| formula | symmetry | system | theory | remark | E_form [eV] |
|---|---|---|---|---|---|
| BiSb3Se4Te2 | - | neutral Se vacancy (site 3 of 4) in a sheet, 20-atom cell, from the pure elements | rev-vdW-DF2 | doubtful: it includes the strain energy of another functional's geometry | 1.28 |
| Al2 As3 Ga2 P1 | P-4m2, tetragonal | neutral Al-on-As antisite (next to 2 Al and 2 Ga), +0.5% biaxial strain in the (001) plane of the ordered structure, 32-atom supercell, referenced to the pure elements | DFT (PBEsol) | doubtful | 2.92 |
| WMoN2 | P3m1 | neutral Mo vacancy, under +1% of biaxial strain in the (0001) plane, 36-atom cell, from the pure elements | DFT (PBE) | - | -2.02 |
| Nb2 P3 Ta1 | P-6m2, hexagonal | neutral P-on-Nb antisite, 24 atoms per supercell, pure elements as reference | vdW-DF-cx | doubtful: it includes the strain energy of another functional's geometry | 4.46 |
| Al4 As4 Ga1 P1 | R3m, rhombohedral | neutral vacancy on the As sublattice (site 3 of 4), 40 atoms per supercell, pure elements as reference | DFT (PBEsol) | doubtful: it includes the strain energy of another functional's geometry | 3.83 |
| β-Ti3Au | - | neutral H in an interstitial position, supercell of 32 atoms, under gold-rich conditions | DFT (PBEsol) | - | -0.74 |
| Si6 Ta1 W2 | C2/m, monoclinic | neutral vacancy on the W sublattice, 27 atoms per supercell, pure elements as reference | r²SCAN+SOC | doubtful: it includes the strain energy of another functional's geometry | 3.74 |
| Ge3 Sn1 | P3m1, trigonal | neutral vacancy on the Ge sublattice (next to 4 Ge), supercell of 36 atoms, under germanium-rich conditions | DFT (r2SCAN) | doubtful: it includes the strain energy of another functional's geometry | 1.10 |
| Ge5 N8 Si1 | R-3m, rhombohedral | neutral vacancy on the N sublattice (next to 4 Ge), 28 atoms per supercell, pure elements as reference | vdW-DF-cx | doubtful: it includes the strain energy of another functional's geometry | 2.86 |
| C1 Hf2 N1 | R-3m, rhombohedral | neutral vacancy on the C sublattice, 28 atoms per supercell, pure elements as reference | PET-OMat-S (machine-learned potential) | - | 2.19 |
| Se4 Sn1 Ti1 | P3m1, trigonal | neutral interstitial Sn, 24 atoms per supercell, pure elements as reference | r²SCAN+rVV10 | doubtful: it includes the strain energy of another functional's geometry | 0.98 |
| hR6-CaSi2 | - | neutral vacancy on the Si sublattice (site 1 of 2), supercell of 24 atoms, under calcium-rich conditions | DFT (PBEsol) | - | 0.16 |
| C49 ZrSi2 | - | neutral vacancy on the Zr sublattice, supercell of 30 atoms, under silicon-rich conditions | WC | doubtful: it includes the strain energy of another functional's geometry | 1.78 |
| C1 Ge2 Si5 | I-4, tetragonal | neutral Ge-on-Si antisite (next to 1 C), 32 atoms per supercell, pure elements as reference | WC | doubtful: it includes the strain energy of another functional's geometry | 0.31 |
| Ge1 Si5 Sn2 | P-42m, tetragonal | neutral interstitial Si, 32 atoms per supercell, pure elements as reference | optB88-vdW | doubtful: it includes the strain energy of another functional's geometry | 3.66 |
| Al1 Na1 Si1 | P4/nmm, tetragonal | neutral H in an interstitial position, biaxially strained by +0.75% in the (001) plane, supercell of 24 atoms, pure-element chemical potentials | PBEsol+D3(BJ) | doubtful: it includes the strain energy of another functional's geometry | 0.36 |
| RuPtGeSi | P21 | neutral Ru vacancy, 32-atom cell, from the pure elements | DFT-LDA | doubtful: it includes the strain energy of another functional's geometry | 1.20 |
| Mg1 O2 Zn1 | R-3m, rhombohedral | neutral vacancy on the Mg sublattice, 32 atoms per supercell, pure elements as reference | SevenNet-0 (machine-learned potential) | - | 7.00 |
| Bi1 Sb1 Te3 | - | neutral vacancy on the Te sublattice (next to 1 Bi and 2 Sb) in a sheet, 20 atoms per supercell, pure elements as reference | DFT (PBEsol) | - | 1.34 |
| VIr3 | I4/mmm | neutral Ir vacancy (site 1 of 2), 32-atom cell, Ir-rich | DFT (PBEsol) | - | 3.24 |
| Ge1 O4 Si1 | P21, monoclinic | neutral Ge-on-Si antisite, 24 atoms per supercell, pure elements as reference | PBE+D3(BJ) | doubtful: it includes the strain energy of another functional's geometry | 3.60 |
| pyrite-type ZnSe2 | Pa-3, cubic | neutral vacancy on the Zn sublattice, supercell of 24 atoms, under zinc-rich conditions | vdW-DF | - | 2.11 |
| S1 Se7 W4 | P3m1, trigonal | neutral Cu in an interstitial position, 36 atoms per supercell, pure elements as reference | PET-OMat-S (machine-learned potential) | doubtful: it includes the strain energy of another functional's geometry | 1.51 |
| rock-salt NbC | - | neutral vacancy on the Nb sublattice, supercell of 54 atoms, under carbon-rich conditions | DFT (PBE) | doubtful | 2.98 |